Calculated properties

We ran r2SCAN+rVV10 on cubic Ge(100) with a tetragonal ZnGeAs2(100) overlayer, lattice match 2 and found that its shortest distance across is 2.46 Å.